DFT results

RuTi [Pm-3m], dissolved Be, rich limits set by the pure elements or spontaneous vacancies, ignoring other compounds; DFT-r2SCAN (remark: this method missed its lab check; this route is in doubt); equilibrium activation energy of diffusion by Ru vacancies, from its most stable site (Ru-rich) 9.25 eV; equilibrium activation energy of diffusion by Ru vacancies, from its most stable site (Ti-rich) 5.34 eV
amorphous phase of In-Ga-Zn-O with 1:3:2 cation stoichiometry, O atom (neighbours Ga at 1.88 Å (which has 3 O), Ga at 1.88 Å (5 O), In at 2.13 Å (5 O); 3.28 Å from the defect) at an O vacancy holding one H (charge 0; as H on metal; the missing O was bonded to 2 Ga and 1 Zn; nearest metals Ga at 2.0 Å, Zn at 2.0 Å, Ga at 2.1 Å, Ga at 3.4 Å and Zn at 3.9 Å); DFT-r2SCAN (remark: a learned potential made the glass; this form is never the stable one in HSE06); net s spin on the atom (in its PAW sphere) 0.008 electrons; net p spin on the atom (in its PAW sphere) 0.042 electrons
wurtzite GaN [P63mc], As on N's site next to Li on Ga's site, charge -1, spin 1/2, about C3v symmetry, nucleus: Ga with 4 N at 1.96 to 1.97 Å, 3.49 Å from the atom with the most spin; r2SCAN on HSE06 geometries (remark: the isotropic part lacks core polarization; in a test radical the isotropic part was over 25% off the all-electron value); isotropic ⁶⁹Ga hyperfine coupling a -2.16 MHz; axial ⁶⁹Ga hyperfine coupling b (A∥ = a + 2b) 0.21 MHz
α-Al2O3, Ga–C defect pair (Ga_Al–C_O), charge +1, spin 1/2, about C1 symmetry, nucleus: Al with 5 O at 1.87 to 2.01 Å and 1 C at 1.94 Å, 1.94 Å from the atom with the most spin; DFT-HSE06 (remark: this charge is never the stable one; the isotropic part lacks core polarization); isotropic ²⁷Al hyperfine coupling a -32.2 MHz; axial ²⁷Al hyperfine coupling b (A∥ = a + 2b) 0.84 MHz
cubic BAs [#216], H interstitial, charge state +1, Cs symmetry; HSE06 at r2SCAN's lattice; bond length H-B (at the defect, 64-site cell, one k-point) 1.257 Å
nitrogen dangling bond with three Ga neighbours plus an added F atom, near the interface of Si3N4 grown on the polar faces of GaN, interface 2 (Si3N4 on N-polar GaN(000-1)), 1.1 Å into the GaN; DFT-HSE06 (remark: one site in one model; a lower structure may be missing; the passivant doesn't stay bonded at the defect; the defect moves or rebonds away from this site; this method missed its lab check); transition level above valence band of GaN (0/-1) 1.75 eV; transition level above valence band of GaN (-1/-2) 1.95 eV
F absorbed interstitially just under the (111) surface of Pd, 6 F adatoms per cell (10.1 nm⁻²), the most weakly bound one moved to its preferred subsurface site no deeper than 2.15 Å while the rest remain adsorbed; rev-vdW-DF2 (remark: a host atom moved far off its site; metastable, as a structure with a displaced host atom lies lower); largest displacement of a host atom (in the cell, from all its F atoms together) 1.36 Å; strain energy of the host lattice (in the cell, from all its F atoms together) 1.98 eV
SiH2I2* → SiH2I* + I* on the Si-terminated tetragonal WSi2(112) surface with 4.8 CH3/nm² preadsorbed, lateral cell area: 1.24 nm²; optB88-vdW//rev-vdW-DF2 (remark: the same calculation in rev-vdW-DF2 missed its lab check on clean surfaces' barriers; the barrier may be too high, as the path starts above the reactants' lowest state; the surface itself rearranges; the layer rearranges into a higher form than its reference, and a lower one may exist; it binds differently on the clean surface); energy of the transition state less that on the clean surface, both relative to the gas 1.25 eV
amorphous Al2O3 film on amorphous InGaZnO4, Al atom (bonded to 4 O at 1.71 to 1.78 Å; 4.9 Å from the defect's centre; 0.9 Å into the amorphous Al2O3 from the interface) at an O vacancy with added H (charge +3; 2.1 Å into the amorphous InGaZnO4 from the interface) in a stack; r2SCAN ΔSCF on HSE06 geometries (remark: atoms' shifts narrowly missed their lab check; one small model of the interface; includes a wider rearrangement of the stack; an unsure alignment; atoms move off their sites; the passivant doesn't stay bonded at the defect; the frozen core made Al's shifts 12% off in test molecules); core-level Al 2p binding-energy shift (relative to the same atom without the defect) 0.42 eV
the first transition state in the aqueous cleavage of the In-O bond of In(OH)2(H2O)-OSi(OH)3 (a cluster model of a silicate of In) by HF2⁻, 3 further explicit waters, etchant at 1 mol/L, a path on which the metal first binds the new group; at this point: In-F forms; ωB97M-V/SMD//B3LYP-D4; In-O Wiberg bond order (bond to the leaving group) 0.46; intrinsic atomic orbital charge on the central In 1.56 e; intrinsic atomic orbital charge on the leaving O -1.04 e; In-F Wiberg bond order (forming bond) 0.14
interfacial Ti in the Ir(111)/Ta-TaN(0001) coincidence interface (Ta-terminated TaN, WC structure type), area per solute 1.02 nm², supercell with 16:13 surface cells, rotation angle 13.9°, in-plane strains in TaN of 2.7% and 2.7%; RPBE (remark: the same calculation in r2SCAN missed its lab check; an idealized interface, with no sites tried inside the TaN; the conductor would break within itself first); Rice-Wang change in the work of separation per solute atom (negative if embrittling) (solute on the Ir fracture surface) -0.36 eV
CH3OH* → CH3O* + H* on Rh(211) precovered with 1.7 hfac nm⁻², 1.78 nm² cell, hfac: hexafluoroacetylacetonate; harmonic transition-state theory on r2SCAN+rVV10//rev-vdW-DF2 (remark: the same calculation in rev-vdW-DF2 missed its lab check on clean surfaces' barriers; the layer has a lower arrangement that the search missed; the search may have missed a lower arrangement of the layer; the slab's lower magnetic state isn't used); log10 of the forward rate constant in s⁻¹ (200 °C) 3.4; log10 of the forward rate constant in s⁻¹ (300 °C) 5.1; log10 of the forward rate constant in s⁻¹ (400 °C) 6.3; log10 of the backward rate constant in s⁻¹ (300 °C, per site at unit coverages) 2.4
a-InGaZnO (In:Ga:Zn = 3:1:1) with one O atom replaced by F, on a host O site, original nearest neighbours Ga (1.85 Å), Ga (1.95 Å) and In (2.16 Å); DFT-HSE06 (remark: a learned potential made the glass; not checked against measurements; one site in one model); Fermi level, counted upwards from the conduction band minimum, at which the ion takes two electrons and parts into a neutral O vacancy and a distant ion (charge +1) 1.29 eV
4H-SiC, P–Cl defect pair (P_Si–Cl_C), 4H polytype, charge +1, spin 1/2, on the hexagonal site of C and the hexagonal site of Si, about Cs symmetry, nucleus: Si with 3 C at 1.83 Å and 1 Cl at 2.46 Å, with the most spin; DFT-HSE06 (remark: the isotropic part lacks core polarization); isotropic ²⁹Si hyperfine coupling a -99.2 MHz; axial ²⁹Si hyperfine coupling b (A∥ = a + 2b) -43.6 MHz
SiO2/Si(001) interface (model 2), Si dangling bond (backed by three Si, a centre of the Pb family) near the interface, 1.1 Å into the Si from interface 1, total charge +1, reaction: Si-H → bare Si + H in a nearby bond; DFT-r2SCAN (remark: one path at one site in one model; only H's modes are counted; the same calculation in HSE06 missed its lab check); zero-point correction to the forward barrier (with hydrogen) -0.065 eV; zero-point correction to the forward barrier (with deuterium) -0.046 eV; zero-point correction to the reverse barrier (with hydrogen) -0.053 eV; zero-point correction to the reverse barrier (with deuterium) -0.037 eV; zero-point correction to the reaction energy (with hydrogen) -0.012 eV; zero-point correction to the reaction energy (with deuterium) -0.009 eV
amorphous phase of In-Ga-Zn-O with 2:1:3 cation stoichiometry, Zn atom (neighbours O at 1.89, 1.94, 1.97 and 2.05 Å; nearest metal Zn at 2.73 Å; 2.72 Å from the defect) at interstitial H (charge +1; as a hydroxyl; nearest metals Ga at 2.4 Å, In at 2.5 Å, Zn at 2.6 Å, Zn at 2.7 Å and In at 3.2 Å); DFT-r2SCAN (remark: not checked against measurements; a learned potential made the glass; includes a lasting rearrangement of the glass; without the cell's charged background, about 0.2 eV higher per unit of positive charge; with the core hole its sign may differ); initial-state Zn 1s binding-energy shift (relative to its element's mean in the defect-free film) 0.23 eV; initial-state Zn 1s binding-energy shift (relative to the same atom without the defect) 0.31 eV
CuZn [#221], brittle cleavage parallel to the (111) crystallographic plane, split across an interplanar gap of 0.84 Å, exposing zinc on one face and copper on the opposite face; RPBE on rescaled r2SCAN geometries (remark: not checked against measurements; may depend on the slab's thickness); relaxed work of separation (both faces together, in the 1×1 cell) 2.32 J/m²
Si(111)-(2×2) with adatoms and rest atoms, originally bare, with an adsorbed HBr density of 2.0 nm⁻², A = 1.53 nm² per surface cell; r2SCAN+rVV10 (remark: a rebuilt layer, which a real surface needn't reach); mean Bader charge (added H bonded to 1 Si) -0.66 e; mean H-Si bond length (added H bonded to 1 Si) 1.495 Å
Mo [#229], interstitial-substitutional C-S pair (S on the Mo site), supercell of 108 sites, d_pair = 2.79 Å, no host neighbors in common, CN(C–Mo) = 5; DFT-r2SCAN; change in the relaxation volume on pairing 2.2 Å³; largest displacement of a host atom 0.36 Å; Bader charge of C -1.36 e; shortest C-Mo distance 1.94 Å; Bader charge of S -0.98 e; shortest S-Mo distance 2.40 Å
adsorbed CH3CH2OH on chd-precovered (1.9 nm⁻²) Ru(0001), 1.59 nm² cell, chd: 1,3-cyclohexadiene; rev-vdW-DF2 (remark: this method missed its lab check on clean surfaces); adsorption energy (negative if bound) -0.68 eV
Sr single atom on a free-standing 1H-MoTe2 monolayer with a single O-for-Te substitution in the top Te layer, where the adatom comes to rest from above, 2D periodic sheet model with 63 atoms; r2SCAN+rVV10; highest filled level relative to the vacuum (on the atom's side) -3.66 eV; lowest empty level relative to the vacuum (on the atom's side) -3.27 eV
zinc blende GaAs, vacancy–Si defect pair (V_As–Si_Ga), charge +1, spin 1/2, about Cs symmetry, nucleus: As with 1 Si at 2.39 Å and 3 Ga at 2.49 Å, 2.39 Å from the atom with the most spin; r2SCAN on HSE06 geometries (remark: this charge is never the stable one; the isotropic part lacks core polarization; in a test radical the isotropic part was over 25% off the all-electron value); isotropic ⁷⁵As hyperfine coupling a 42.6 MHz; axial ⁷⁵As hyperfine coupling b (A∥ = a + 2b) 16.6 MHz
(111)-oriented TiN with one NH on every N site of the next growth layer, O atom (in C4H10AlO; bonded to C and Al; accepting an H bond from N) of the adsorbed product of the step N-H* + AlMe2(OiPr) → N-AlMe(OiPr)* + CH4, coverage 1.08 × 10¹⁴ cm⁻²; r2SCAN ΔSCF on r2SCAN+rVV10 geometries (remark: its lab check passed, but had no case like this; an idealized termination; the product may have lower forms; the hole is probably overscreened in this small cell); core-level O 1s binding energy (from the Fermi level, calibrated to one measured line) 531.53 eV
(001)-oriented polar orthorhombic ZrO2 (space group Pca2_1) between short-circuited (110)-oriented molybdenum electrodes, 8 cation planes thick, bcc Mo strained to fit the film, abrupt single-domain model, polarization counted from cubic fluorite, with 1/2 O removed for each outermost cation at its top interface, polarized away from the top interface; RPBE on r2SCAN+rVV10 geometries (remark: not checked against measurements; includes any change in the interface's reconstruction); energy change from the stoichiometric interface (relative to O2 at 0 K, uncorrected) 3.65 eV per O removed
the gas-phase dissociative electron attachment e⁻ + BMe2(NC4H8) → BMe(NC4H8)⁻ + CH3, ligand: pyrrolidino; PBE0-D3(BJ)//ωB97X-D3(BJ) (remark: not checked against measurements); thermochemical threshold energy at 0 K 4.51 eV
CoSi2 [#225], Sb on Si's site near Si on Co's site; DFT-r2SCAN (remark: not checked against measurements; probably only metastable against splitting into two defects); formation energy relative to that of Sb on Co's site -0.21 eV
the gas-phase abstraction Al(CH3CH(CH3)O)(CH3)2 + O → Al(CH3C(CH3)O)(CH3)2 + OH; PBE0-D3(BJ)//ωB97X-D3(BJ); reaction enthalpy at 298 K -55.9 kJ/mol
isolated Os_ad on θ-TaN(0001) (clean, Ta termination); transition-state theory on rev-vdW-DF2 (remark: the same calculation in r2SCAN+rVV10 missed its lab check on barriers); rate per path of hopping in the easiest direction (25 °C) 4700 s⁻¹; rate per path of hopping in the easiest direction (100 °C) 260000 s⁻¹; rate per path of hopping in the easiest direction (250 °C) 2.5e+07 s⁻¹; rate per path of hopping in the easiest direction (400 °C) 3.1e+08 s⁻¹
monoclinic HfO2 (-111) surface after fluorination (18.3 × 10¹⁴ F atoms/cm²), N atom (bonded to 2 C and Ta, and to Hf of the surface; N-C 1.48 to 1.49 Å, N-Ta 2.26 Å, N-surface Hf 2.28 Å) of intact adsorbed Ta(NMe2)5, coverage 0.76 × 10¹⁴ cm⁻²; r2SCAN ΔSCF on r2SCAN+rVV10 geometries (remark: not checked against measurements; the surface is metastable, as it has a lower form; a bond of the surface opens); core-level N 1s binding-energy shift (relative to N bonded to 2 C and Ta in gaseous Ta(NMe2)5, a mean over 5 such atoms) 2.61 eV; initial-state part of the N 1s shift (relative to N bonded to 2 C and Ta in gaseous Ta(NMe2)5, a mean over 5 such atoms) 3.37 eV; final-state (screening) part of the N 1s shift (relative to N bonded to 2 C and Ta in gaseous Ta(NMe2)5, a mean over 5 such atoms) -0.76 eV
amorphous phase of In-Ga-Zn-O with 3:2:1 cation stoichiometry, O atom (neighbours Ga at 1.82 Å (which has 4 O), Zn at 2.05 Å (4 O), Zn at 2.12 Å (5 O), In at 2.18 Å (5 O); 2.57 Å from the defect) at an O vacancy (charge 0; the missing O was bonded to 2 In and 1 Ga; nearest metals In at 1.7 Å, In at 1.8 Å, Ga at 2.4 Å, In at 3.0 Å and Ga at 3.4 Å); r2SCAN with a full core hole (remark: such values missed their lab check; a learned potential made the glass); shift of the onset of the O K-edge absorption (relative to the same atom without the defect) -0.35 eV; shift of the centroid of the O K-edge absorption (relative to the same atom without the defect) -0.17 eV
polar orthorhombic Hf0.5Zr0.5O2 with Ti substituting for 12.5% of the cations, (001) thin film, in-plane biaxial strain +2%, one Hf14Zr14Ti4O64 quasirandom supercell, homogeneous ferroelectric switching along the Pbcm path in which O²⁻ penetrates the cation planes; DFT (LDA) (remark: not checked against measurements); switching barrier 126.8 meV per formula unit; energy of the reversed state relative to the start, with the dopants left in place 1.7 meV per formula unit; spontaneous polarization (half the charge switched along c) 73.4 μC/cm²
amorphous In-Ga-Zn oxide (In:Ga:Zn = 1:1:4), Ga atom (bonded to 4 O; 3.60 Å from the defect) at an O vacancy (charge +2; the missing O was bonded to 2 In and 2 Zn; nearest metals Zn at 2.2 Å, Zn at 2.2 Å, Ga at 2.7 Å, In at 2.8 Å and In at 2.9 Å); DFT-r2SCAN (remark: such values missed their lab check; a learned potential made the glass); quadrupole coupling C_Q of ⁷¹Ga -28.2 MHz; field-gradient asymmetry η 0.76